DFT results

1. C10H10BrNO3S [P-1]: r²SCAN+rVV10 2p orbital population per C atom (occupied states) 2.8, normalized first moment of the occupied C 2p projected density of states about the VBM -5.23 eV, 1s orbital population per H atom (occupied states) 0.7, normalized first moment of the occupied H 1s projected density of states about the VBM -5.57 eV, 2p orbital population per O atom (occupied states) 4.7, normalized first moment of the occupied O 2p projected density of states about the VBM -3.83 eV
2. orthorhombic La2AgIn [Pmm2, No. 25]: r²SCAN 5d orbital population per La atom (occupied states) 2.2, normalized first moment of the occupied La 5d projected density of states about EF -1.71 eV, 4f orbital population per La atom (occupied states) 0.2, normalized first moment of the occupied La 4f projected density of states about EF -1.08 eV, 4d orbital population per Ag atom (occupied states) 9.7, normalized first moment of the occupied Ag 4d projected density of states about EF -4.84 eV
3. tetragonal Ti4Rh5In [P4/mmm, No. 123]: r²SCAN 5p orbital population per In atom (occupied states) 2.2, normalized first moment of the occupied In 5p projected density of states about EF -4.09 eV
4. tetragonal LaNi2SnSb [P4/nmm, No. 129]: r²SCAN 5d orbital population per La atom (occupied states) 2.3, normalized first moment of the occupied La 5d projected density of states about EF -2.55 eV, 4f orbital population per La atom (occupied states) 0.2, normalized first moment of the occupied La 4f projected density of states about EF -1.70 eV, 3d orbital population per Ni atom (occupied states) 9.0, normalized first moment of the occupied Ni 3d projected density of states about EF -1.80 eV